Calculated properties

BiHgO3 (R3) / r2SCAN+rVV10 / density: 10.38 g/cm³ / energy above competing phases: 80 meV/atom / cohesive energy: 3.17 eV/atom
Ni4Cu2GeSi (P4/mmm) / r²SCAN / density: 8.67 g/cm³ / energy above competing phases: 73 meV/atom / cohesive energy: 4.60 eV/atom / states at Fermi level: 0.47 per eV per atom
Pt3Te2 (R32) / r²SCAN / density: 13.12 g/cm³ / energy above competing phases: 42 meV/atom / cohesive energy: 4.58 eV/atom / states at Fermi level: 0.31 per eV per atom
Ca8ZnFe6SnSi16O48 (C2) / r2SCAN+U / density: 3.71 g/cm³ / energy above competing phases: 29 meV/atom
Ti3ON (R3c) / r²SCAN / density: 5.19 g/cm³ / energy above competing phases: 51 meV/atom / cohesive energy: 6.28 eV/atom / states at Fermi level: 0.58 per eV per atom
Ca2GeO4 (Fd-3m) / r²SCAN / density: 3.98 g/cm³ / energy above competing phases: 150 meV/atom / cohesive energy: 5.43 eV/atom [lab value: Ca2GeO4 (α): density = 3.62 g/cm³]
Sc7Mo12TcO48 (P1) / r²SCAN / density: 3.16 g/cm³ / energy above competing phases: 11 meV/atom / cohesive energy: 6.07 eV/atom
Cs12Pb11BeBr24Cl12 (P1) / r²SCAN / density: 4.58 g/cm³ / energy above competing phases: 33 meV/atom / cohesive energy: 3.09 eV/atom
GeSb2Se4 (R3m) / r2SCAN+rVV10 / density: 5.78 g/cm³ / energy above competing phases: 45 meV/atom / cohesive energy: 3.15 eV/atom
Sc4ZrN5 (Immm) / LDA / density: 5.16 g/cm³ / energy above competing phases: 4 meV/atom / states at Fermi level: 0.14 per eV per atom
Mg2ZrSn (P4/nmm) / r²SCAN / density: 4.67 g/cm³ / energy above competing phases: 221 meV/atom / cohesive energy: 3.19 eV/atom / states at Fermi level: 0.40 per eV per atom
CuSi31B16P16 (C2) / r²SCAN / density: 2.73 g/cm³ / energy above competing phases: 81 meV/atom / cohesive energy: 4.88 eV/atom